free-standing HfO₂ slab (parent phase: polar orthorhombic Pca21, orientation: (001), cation layers: 6), c as the polar axis, per 1×2 cell of area 52 Å²: 2 Al replacing Hf in the innermost layers, 1 O missing, negative surface decorated with 2 H⁺ and positive surface with as many OH⁻ / LDA on r²SCAN+rVV10 geometries (remark: not checked against measurements; the doped film is only metastable; sensitive to the arrangement of H; its sign can depend on which middle layer the dopants took) / change in the vacuum level difference across the slab relative to the undoped slab (positively polarised face minus negatively polarised face): -0.36 eV
free-standing HfO₂ slab (parent phase: polar orthorhombic Pca21, orientation: (001), cation layers: 6), polar axis c, 1×2 cell, with 2 × (OH⁻ added on the positive face and H⁺ added on the negative face), doped with 1 La for Hf and 1 interstitial H per 52 Å² cell, dopants in the outermost cation layer at the polarization's positive face / LDA on r²SCAN+rVV10 geometries (remark: not checked against measurements; includes a lasting rearrangement of the host; sensitive to the arrangement of H) / change in the vacuum level difference across the slab relative to the undoped slab (positively polarised face minus negatively polarised face): -0.44 eV
free-standing Hf₀.₅Zr₀.₅O₂ slab (parent phase: polar orthorhombic Pca21, orientation: (001), cation layers: 6), polar axis c, Hf and Zr in alternate planes, 1×2 cell, with 2 × (OH⁻ added on the positive face and H⁺ added on the negative face), doped with 1 Ge for Hf per 53 Å² cell, dopants in the middle layers / LDA on r²SCAN+rVV10 geometries (remark: not checked against measurements; sensitive to the arrangement of H; its sign can depend on which middle layer the dopants took) / change in the vacuum level difference across the slab relative to the undoped slab (positively polarised face minus negatively polarised face): 0.44 eV
a free-standing (001) film of 6 cation layers cut from polar orthorhombic (Pca21) HfO2, polar axis c, 1×2 cell, with 2 × (OH⁻ added on the positive face and H⁺ added on the negative face), doped with 1 Zr for Hf per 52 Å² cell, dopants in the middle layers / r²SCAN+rVV10 (remark: not checked against measurements; sensitive to the arrangement of H; its sign can depend on which middle layer the dopants took) / change in the vacuum level difference across the slab relative to the undoped slab (positively polarised face minus negatively polarised face): 0.01 eV
a free-standing (001) film of 6 cation layers cut from polar orthorhombic (Pca21) Hf0.5Zr0.5O2, polar axis c, Hf and Zr in alternate planes, 1×2 cell, with 2 × (OH⁻ added on the positive face and H⁺ added on the negative face), doped with 1 Si for Hf per 53 Å² cell, dopants in the outermost cation layer at the polarization's negative face / r²SCAN on r²SCAN+rVV10 geometries (remark: not checked against measurements; includes a lasting rearrangement of the host; sensitive to the arrangement of H) / change in the vacuum level difference across the slab relative to the undoped slab (positively polarised face minus negatively polarised face): -1.35 eV
free-standing HfO₂ slab (parent phase: polar orthorhombic Pca21, orientation: (001), cation layers: 6), c as the polar axis, 1×2 supercell of area 52 Å², positive and negative faces capped with 2 OH⁻ and 2 H⁺ respectively, 1 Hf replaced by Ti in the cation layer nearest the negative face / PBEsol on r²SCAN+rVV10 geometries (remark: not checked against measurements; sensitive to the arrangement of H) / change in the vacuum level difference across the slab relative to the undoped slab (positively polarised face minus negatively polarised face): -0.02 eV
free-standing HfO₂ slab (parent phase: polar orthorhombic Pca21, orientation: (001), cation layers: 6), polarization along c, 1×2 surface cell, positive and negative polar surfaces bearing 2 OH⁻ and 2 H⁺ respectively, Dy-doped (2 on Hf sites, with 1 O vacancy, per 52 Å² cell), dopants in the surface cation layer on the positive side / r²SCAN on r²SCAN+rVV10 geometries (remark: not checked against measurements; includes a lasting rearrangement of the host; sensitive to the arrangement of H) / change in the vacuum level difference across the slab relative to the undoped slab (positively polarised face minus negatively polarised face): 0.09 eV